{"formula": "TiPtSi", "sg": "#216", "xc": "r2SCAN", "theoretical band gap [eV]": 1.1}
{"formula": "MoNi", "sg": "P-6m2", "xc": "PBEsol", "calculated density [g/cm^3]": 9.886, "mean NN distance [Å]": 2.619, "cell parameter a [Å]": 2.659, "lattice parameter c [Å]": 4.243, "avg. NN distance at the Mo site (12 neighbors) [Å]": 2.639}
{"formula": "NiCu2", "sg": "Fm-3m", "xc": "PBEsol", "Voigt–Reuss–Hill shear modulus [GPa]": 8.13, "Hill Young's modulus EH [GPa]": 23.93, "C11 [GPa]": 142.3, "C12 [GPa]": 134.8, "C44 [GPa]": 13.59, "Poisson's ratio (Hill)": 0.471}
{"formula": "Mg3Cu3P4", "sg": "P-43m", "xc": "PBE", "cell volume per atom [Å3/atom]": 18}